Simulation summary

Q: What does r2SCAN+rVV10 give for monoclinic AgGaSSe (C2/m, No. 12) (remark: without LO-TO splitting)?
A: The highest phonon wavenumber at q = 0 (without LO–TO splitting) is 389 cm^-1.

Q: What does r2SCAN meta-GGA give for rhombohedral COTi$_2$ (R3m, No. 160) (remark: without LO-TO splitting)?
A: The highest phonon wavenumber at q = 0 (without LO–TO splitting) is 701 cm^-1.

Task: estimate the PET-OMAD-S (machine-learned potential) result for cubic Ba$_2$GeHg (Fm$\bar{3}$m, No. 225).
Answer: polycrystalline longitudinal elastic wave velocity v$_l$ 2.826 km/s, speed of sound (shear waves, polycrystal) 1.630 km/s and elastic Debye temperature θ$_D$ 168.4 K

Q: What does r2SCAN meta-GGA give for Ba2CuSi (R3m)?
A: The ρ$_{ph}$(300 K) in the ab plane is 41.66 μΩ·cm, the phonon-limited resistivity along the c axis at 300 K is 110.4 μΩ·cm, the EPC constant λ is 0.346 and the conduction-electron mean free path at 300 K is 8.320 nm.

Task: estimate the rev-vdW-DF2 result for monoclinic AgCa$_2$IrRh (Cm, No. 8).
Answer: calculated band gap E$_g$ 0.00 eV

Q: What does optPBE-vdW give for tetragonal Ba$_3$S$_7$Ti$_2$ (I4/mmm, No. 139) (pressurized to 1 GPa)?
A: The mean density of states in a window of roughly ±0.4 eV centred on E$_F$ is 0.255 states/eV per atom.

Q: What does HSE06 hybrid DFT give for cubic AlFeNiTa (F$\bar{4}$3m, No. 216) (remark: without LO-TO splitting)?
A: The highest phonon wavenumber at q = 0 (without LO–TO splitting) is 316 cm^-1.

Q: What does GLLB-SC give for tetragonal Al$_3$P$_2$Sb (I$\bar{4}$m2, No. 119) (-2% (001) biaxial strain)?
A: The calculated lowest direct bandgap is 1.873 eV.

Q: What does MACE-MPA-0 (machine-learned potential) give for tetragonal NiY$_2$Zn (P4/mmm, No. 123) (same cell size and shape as Y$_2$AuZn) (remark: without LO-TO splitting)?
A: The highest phonon wavenumber at q = 0 (without LO–TO splitting) is 129 cm^-1.

Q: What does r2SCAN meta-GGA give for Hf2AlN3 (Immm) (on the lattice of Hf2ZrN3) (remark: without LO-TO splitting)?
A: The highest phonon wavenumber at q = 0 (without LO–TO splitting) is 569 cm^-1.

Q: What does HSE06 hybrid DFT give for tetragonal BaMg$_2$P$_2$ (I4/mmm, No. 139)?
A: The calculated band gap E$_g$ is 1.32 eV.

Q: What does HSE06 hybrid DFT give for tetragonal Au$_4$Ta (I4/m, No. 87)?
A: The cell volume per atom is 17.3 Å³/atom.